Relaxed structures from a DFT study of interstitial O near the interface of SiO2 on Si(001)

They can include metastable forms and reference structures, such as a clean host or a free molecule. Learned potentials proposed many of the starting structures, and made any amorphous part.

A periodic cell (H6O87Si166, charge -2), relaxed in HSE06:
259
Lattice="12.1738 0 0 0 12.1738 0 -0.3008 0.1299 29.8115" pbc="T T T"
O 0.972 8.331 0.036
O 5.991 6.076 0.133
Si 9.38 11.264 0.132
O 3.834 1.377 0.25
Si 2.467 8.956 0.422
O 10.45 10.125 0.517
Si 2.283 0.922 0.575
Si 5.312 1.917 0.726
Si 4.5 5.556 0.653
Si 7.477 6.621 0.701
Si 11.73 7.685 0.659
Si 7.141 10.57 0.66
Si 11.924 3.912 0.775
Si 9.577 3.299 0.936
O 9.87 0.34 1.012
Si 2.341 10.981 1.713
Si 3.533 7.344 1.837
Si 6.134 0.078 1.955
Si 1.136 2.434 1.979
Si 12.114 5.878 2.009
Si 7.223 8.593 1.959
Si 10.925 9.441 1.951
Si 4.838 3.739 2.085
Si 8.43 4.978 2.069
Si 9.674 1.402 2.244
Si 0.535 10.414 3.195
Si 4.193 11.559 3.174
Si 2.939 3.142 3.339
Si 1.783 6.643 3.278
Si 5.34 8.014 3.259
Si 6.656 4.288 3.432
Si 10.266 5.56 3.414
Si 9.058 9.096 3.355
Si 7.822 0.691 3.462
Si 11.601 1.775 3.467
Si 3.563 1.222 4.585
Si 1.145 8.546 4.567
Si 10.897 3.675 4.706
Si 2.382 4.919 4.742
Si 6.008 6.185 4.659
Si 4.771 9.805 4.654
Si 8.46 10.963 4.693
Si -0.033 12.107 4.748
Si 7.219 2.487 4.81
Si 9.671 7.349 4.784
Si 1.797 0.608 6.038
Si 5.348 1.839 6.042
Si 11.541 7.973 6.041
Si 2.948 9.155 5.994
Si 6.615 10.372 6.034
Si 9.086 3.073 6.09
Si 0.536 4.304 6.063
Si 4.218 5.534 6.056
Si 7.818 6.739 6.075
Si 10.276 11.557 6.071
Si 9.684 1.234 7.416
Si 1.156 2.454 7.385
Si 4.792 3.684 7.399
Si 8.454 4.903 7.42
Si -0.059 6.133 7.407
Si 3.584 7.354 7.398
Si 7.225 8.562 7.426
Si 10.897 9.757 7.438
Si 2.372 10.963 7.399
Si 6.008 12.203 7.397
Si 7.842 0.648 8.76
Si 11.506 1.859 8.762
Si 2.968 3.085 8.751
Si 6.63 4.271 8.761
Si 10.285 5.523 8.766
Si 1.764 6.73 8.761
Si 5.411 7.934 8.779
Si 9.062 9.142 8.79
Si 0.544 10.395 8.777
Si 4.194 11.569 8.753
Si -0.065 0.056 10.134
Si 3.578 1.243 10.085
Si 7.252 2.474 10.141
Si 10.911 3.696 10.126
Si 2.377 4.905 10.123
Si 6.026 6.086 10.133
Si 1.126 8.547 10.11
Si 4.805 9.761 10.12
Si 8.458 10.998 10.114
Si 9.657 7.304 10.155
Si 5.401 1.829 11.448
Si 2.964 9.141 11.434
Si 1.766 0.672 11.476
Si 9.082 3.124 11.503
Si 0.565 4.308 11.497
Si 4.204 5.485 11.491
Si 7.84 6.68 11.533
Si 11.485 7.926 11.491
Si 6.635 10.379 11.464
Si 10.275 11.615 11.482
Si 9.687 1.294 12.833
Si 4.799 3.623 12.831
Si 3.572 7.332 12.803
Si 7.229 8.553 12.816
Si 10.853 9.764 12.813
Si 2.322 10.963 12.751
Si 6.016 12.199 12.821
Si 1.21 2.503 12.879
Si -0.008 6.127 12.87
Si 8.489 4.895 12.973
Si 5.377 7.986 14.132
Si 0.555 10.24 14.109
Si 4.141 11.541 14.09
Si 7.849 0.679 14.172
Si 11.527 1.905 14.186
Si 6.575 4.187 14.241
Si 1.804 6.782 14.231
Si 9.014 9.193 14.188
Si 3.042 3.056 14.308
Si 10.383 5.584 14.305
Si -0.083 12.13 15.338
Si 5.914 6.113 15.398
Si 4.718 9.773 15.518
Si 8.387 11.039 15.531
Si 3.582 1.097 15.574
Si 10.949 3.69 15.637
Si 2.498 4.97 15.613
Si 9.687 7.466 15.618
Si 0.882 8.436 15.595
Si 7.127 2.335 15.699
Si 7.826 6.478 16.622
Si 1.767 0.092 16.737
Si 2.725 9.303 16.742
Si 10.358 11.492 16.74
Si 8.887 3.45 16.821
Si 6.373 10.903 16.784
Si 0.662 4.408 16.939
Si 5.504 1.025 16.958
O 8.274 4.941 16.962
Si 4.312 5.638 17.021
O 2.297 10.814 17.246
O 11.013 10.109 17.347
O 0.275 5.848 17.603
Si 10.218 8.702 17.564
H 4.796 4.394 17.694
H 10.1 0.312 17.818
O 7.447 7.176 18.017
O 1.272 0.822 18.111
O 3.088 8.447 18.111
O 8.783 9.176 18.075
O 1.059 3.427 18.195
O 6.614 10.18 18.208
O 9.156 3.034 18.391
Si 4.246 7.426 18.645
O 11.086 7.868 18.662
Si 7.233 8.688 18.708
Si 11.564 6.353 18.849
O 10.272 5.396 18.928
Si 1.578 2.125 18.991
O 5.58 8.189 19.044
Si 4.585 1.342 19.172
O 3.184 2.205 19.229
Si 9.598 4.081 19.547
O 4.282 12.043 19.817
O 3.731 6.773 20.102
O 5.622 2.109 20.163
O 0.276 6.235 20.183
O 7.746 8.741 20.289
O 0.752 1.959 20.384
O 10.702 3.359 20.448
O 8.359 4.56 20.439
H 2.118 10.976 20.614
O 6.068 5.733 20.811
H 2.387 7.815 20.949
O 10.571 0.836 21.139
O 7.983 1.452 21.112
Si 11.511 2.166 21.129
O 8.687 11.12 21.132
Si 3.443 11.398 21.06
Si 4.705 6.404 21.353
Si 6.524 2.015 21.495
Si 7.241 4.901 21.518
Si 8.085 9.664 21.533
Si 9.09 0.404 21.648
Si 0.496 6.928 21.612
O 1.695 8 21.598
O 4.213 10.149 21.738
O 6.676 3.501 22.113
O 11.325 7.679 22.072
O 3.295 0.37 22.21
O 5.045 7.716 22.228
O 3.993 5.274 22.284
O 6.727 9.836 22.397
O 9.184 9.051 22.547
O 5.819 1.076 22.625
O 0.772 5.7 22.634
Si 5.237 9.273 22.604
O 11.769 2.637 22.663
O 7.774 5.784 22.773
Si 4.298 1.154 23.19
O 3.875 2.708 23.16
O 9.99 4.57 23.195
Si 10.373 8.241 23.224
O 9.033 0.496 23.273
Si 3.878 4.265 23.533
Si 11.019 3.492 23.806
Si 8.962 5.63 23.85
O 9.726 7.026 24.092
Si 1.077 5.311 24.152
O 4.968 9.421 24.216
O 2.475 4.545 24.271
O 11.267 9.134 24.253
O 11.298 0.226 24.491
Si 9.848 0.924 24.582
O 5.046 4.534 24.635
O 4.216 0.481 24.676
O 10.113 2.509 24.714
O -0.062 4.287 24.695
O 1.118 6.654 25.038
O 1.683 11.989 24.986
O 4.788 7.055 25.18
O 8.424 5.093 25.274
Si 5.422 8.511 25.47
O 7.046 8.501 25.645
Si 0.213 12.144 25.637
Si 4.949 5.6 25.843
Si 3.079 12.28 25.759
O 9.069 0.464 25.904
Si 11.174 9.359 25.854
O 9.587 9.403 26.14
O -0.252 10.734 26.322
Si 1.124 7.363 26.48
O 2.259 8.516 26.511
O 0.315 1.293 26.61
Si 8.067 9.265 26.646
O 2.907 1.384 26.749
Si 7.768 5.068 26.738
O 6.292 5.711 26.723
O 11.873 8.124 26.657
O 3.306 11.005 26.724
O 3.703 5.189 26.77
O 7.474 10.762 26.835
O 4.808 8.983 26.9
O 7.486 3.554 27.212
Si 8.301 12.103 27.195
Si 3.312 9.484 27.26
Si 1.563 1.914 27.484
O 1.757 3.535 27.645
O 1.417 6.194 27.584
O 7.303 1.044 27.785
Si 2.501 4.989 27.815
O 8.725 5.892 27.761
O 8.157 8.478 28.054
Si 7.308 2.522 28.432
O 9.34 11.728 28.375
Si 8.737 7.156 28.807
O 2.998 9.4 28.849
O 1.293 1.206 28.916
H -0.159 4.272 29.174
H 6.051 10.487 29.23
O 5.913 2.597 29.267
O 3.184 5.163 29.276
O 10.262 7.43 29.348
O 8.571 2.823 29.384

A periodic cell (H6O86Si166), relaxed in r2SCAN:
258
Lattice="12.1738 0 0 0 12.1738 0 -0.3008 0.1299 29.8115" pbc="T T T"
O 0.965 8.316 0.011
O 5.973 6.061 0.114
Si 9.361 11.241 0.119
O 3.815 1.375 0.223
Si 2.46 8.939 0.413
O 10.426 10.09 0.496
Si 2.263 0.916 0.553
Si 4.48 5.548 0.641
Si 11.723 7.67 0.639
Si 7.119 10.553 0.643
Si 5.291 1.911 0.713
Si 11.914 3.9 0.745
Si 7.459 6.609 0.69
Si 9.565 3.281 0.906
O 9.874 0.309 1.006
Si 2.326 10.97 1.692
Si 3.522 7.333 1.837
Si 6.118 0.067 1.938
Si 10.912 9.423 1.938
Si 1.121 2.426 1.964
Si 12.106 5.862 1.992
Si 7.207 8.579 1.951
Si 4.82 3.73 2.076
Si 8.419 4.959 2.05
Si 9.666 1.386 2.225
Si 0.522 10.402 3.181
Si 4.179 11.545 3.16
Si 2.925 3.129 3.33
Si 1.771 6.63 3.272
Si 5.33 7.998 3.259
Si 9.046 9.079 3.347
Si 7.813 0.674 3.444
Si 6.645 4.273 3.419
Si 10.257 5.543 3.401
Si 11.588 1.766 3.459
Si 3.554 1.207 4.573
Si 1.135 8.536 4.563
Si 4.757 9.791 4.649
Si 10.889 3.664 4.705
Si 2.376 4.907 4.737
Si 6.002 6.166 4.657
Si 8.449 10.948 4.683
Si -0.04 12.097 4.738
Si 7.212 2.469 4.796
Si 9.663 7.329 4.778
Si 1.792 0.593 6.032
Si 5.342 1.818 6.03
Si 11.534 7.954 6.04
Si 2.939 9.139 5.998
Si 6.603 10.356 6.029
Si 9.074 3.057 6.086
Si 0.536 4.288 6.061
Si 4.215 5.514 6.057
Si 7.812 6.719 6.077
Si 10.268 11.541 6.06
Si 9.675 1.215 7.408
Si 1.164 2.438 7.384
Si 4.795 3.658 7.396
Si 8.443 4.882 7.428
Si -0.06 6.113 7.41
Si 3.579 7.333 7.404
Si 7.217 8.546 7.425
Si 10.892 9.743 7.434
Si 2.372 10.955 7.403
Si 5.995 12.185 7.396
Si 11.508 1.837 8.744
Si 7.829 0.633 8.753
Si 2.985 3.051 8.759
Si 6.62 4.245 8.777
Si 10.284 5.494 8.766
Si 1.766 6.69 8.774
Si 5.404 7.924 8.789
Si 9.055 9.134 8.787
Si 0.544 10.381 8.775
Si 4.189 11.562 8.774
Si -0.057 0.048 10.13
Si 3.597 1.234 10.134
Si 10.907 3.654 10.12
Si 2.385 4.853 10.141
Si 6.004 6.068 10.14
Si 9.65 7.286 10.14
Si 1.142 8.528 10.1
Si 4.81 9.755 10.14
Si 8.449 10.994 10.111
Si 7.248 2.444 10.16
Si 1.763 0.656 11.5
Si 5.421 1.826 11.519
Si 9.093 3.067 11.511
Si 0.577 4.192 11.494
Si 4.193 5.462 11.531
Si 7.831 6.657 11.514
Si 11.495 7.906 11.457
Si 2.964 9.124 11.452
Si 6.639 10.391 11.488
Si 10.269 11.639 11.461
Si 10.846 9.77 12.737
Si -0.006 6.05 12.77
Si 3.576 7.33 12.843
Si 7.221 8.529 12.79
Si 2.359 10.959 12.767
Si 9.701 1.27 12.898
Si 4.813 3.634 12.91
Si 8.469 4.853 12.931
Si 6.056 12.197 12.904
Si 1.17 2.416 12.979
Si 9.019 9.22 14.113
Si 0.491 10.379 14.059
Si 4.153 11.543 14.142
Si 10.417 5.46 14.181
Si 1.774 6.632 14.198
Si 5.405 7.975 14.165
Si 7.898 0.674 14.286
Si 3.032 3.02 14.349
Si 6.625 4.208 14.309
Si 11.502 1.777 14.356
Si 9.951 7.457 15.334
Si 0.982 8.498 15.364
Si 6.129 6.201 15.478
Si 3.57 1.084 15.634
Si 4.717 9.747 15.551
Si 8.466 10.976 15.59
Si 11.921 11.959 15.625
Si 10.97 3.692 15.683
Si 2.519 4.928 15.678
Si 7.189 2.386 15.806
O 11.476 8.195 16.029
Si 8.136 6.683 16.671
Si 1.74 0.089 16.81
Si 2.728 9.312 16.819
Si 6.412 10.903 16.79
Si 8.934 3.59 16.928
Si 5.521 1.042 17.015
Si 0.641 4.48 17.032
Si 4.414 5.612 16.994
O 8.408 5.141 17.135
Si 10.184 11.329 17.192
O 2.363 10.823 17.331
Si 11.21 9.227 17.485
O 0.195 5.946 17.633
H 4.865 4.379 17.709
H 0.45 9.558 17.78
O 7.877 7.713 17.9
O 1.286 0.865 18.171
O 3.024 8.388 18.151
O 6.811 10.189 18.23
O 1.026 3.499 18.291
O 9.259 3.17 18.475
O 10.887 8.006 18.538
Si 4.138 7.292 18.645
Si 7.009 8.702 18.838
Si 11.531 6.553 18.892
O 5.529 8.071 18.973
Si 1.574 2.176 19.056
Si 4.579 1.379 19.212
O 10.294 5.576 19.173
O 3.188 2.26 19.252
Si 9.65 4.189 19.679
O 4.267 12.06 19.823
O 0.39 6.64 20.124
O 3.697 6.664 20.085
O 5.606 2.149 20.204
O 7.819 8.825 20.229
O 0.774 1.992 20.457
O 10.771 3.455 20.543
O 8.345 4.587 20.509
H 2.076 11.038 20.591
O 6.037 5.727 20.823
O 7.971 1.491 21.109
Si 3.409 11.423 21.062
O 10.568 0.897 21.154
Si 11.529 2.211 21.204
O 8.698 11.158 21.152
H 2.072 8.638 21.326
Si 4.647 6.361 21.372
Si 6.515 2.038 21.536
Si 7.21 4.922 21.579
Si 8.071 9.723 21.553
Si 9.088 0.46 21.663
Si 0.511 7.045 21.682
O 4.111 10.101 21.684
O 11.28 7.756 22.049
O 1.786 7.993 21.975
O 3.286 0.362 22.229
O 6.657 3.518 22.177
O 5.011 7.714 22.172
O 3.956 5.242 22.308
O 6.641 9.868 22.28
O 5.81 1.067 22.638
O 0.701 5.727 22.603
O 9.104 9.049 22.583
Si 5.172 9.267 22.573
O 11.77 2.648 22.746
O 7.729 5.845 22.807
Si 4.291 1.143 23.222
O 3.845 2.688 23.183
O 9.92 4.554 23.192
Si 10.34 8.27 23.245
O 9.007 0.546 23.281
Si 3.827 4.243 23.57
Si 10.97 3.517 23.856
Si 8.932 5.647 23.87
Si 1.025 5.347 24.141
O 9.738 7.026 24.099
O 11.237 9.18 24.247
O 4.946 9.429 24.179
O 2.399 4.531 24.255
O 11.276 0.238 24.478
Si 9.828 0.94 24.606
O 4.216 0.452 24.692
O -0.138 4.37 24.72
O 4.998 4.514 24.664
O 10.084 2.527 24.772
O 1.105 6.701 25.004
O 1.671 11.988 24.986
O 4.782 7.052 25.121
O 8.39 5.107 25.284
Si 5.407 8.508 25.438
O 7.034 8.5 25.598
Si 0.194 12.162 25.629
Si 4.92 5.618 25.845
Si 3.063 12.277 25.776
O 9.04 0.443 25.905
Si 11.146 9.39 25.86
O 9.555 9.425 26.127
O 11.896 10.761 26.331
Si 1.094 7.386 26.466
O 2.235 8.534 26.499
O 0.292 1.325 26.583
O 11.839 8.142 26.645
Si 8.034 9.262 26.632
O 2.89 1.401 26.74
O 6.259 5.735 26.732
O 3.293 11.011 26.75
Si 7.73 5.069 26.75
O 3.653 5.251 26.759
O 7.422 10.751 26.828
O 4.795 8.974 26.868
O 7.439 3.548 27.196
Si 8.259 12.087 27.194
Si 3.304 9.479 27.258
Si 1.54 1.933 27.471
O 1.731 3.554 27.626
O 1.363 6.21 27.57
O 7.261 1.03 27.779
Si 2.457 5.014 27.808
O 8.705 5.871 27.772
O 8.127 8.461 28.032
Si 7.278 2.513 28.418
O 9.312 11.707 28.362
Si 8.719 7.149 28.802
O 3.011 9.367 28.848
O 1.264 1.212 28.898
H -0.161 4.267 29.147
H 6.028 10.463 29.214
O 5.888 2.608 29.26
O 3.145 5.172 29.271
O 10.252 7.425 29.328
O 8.559 2.799 29.356
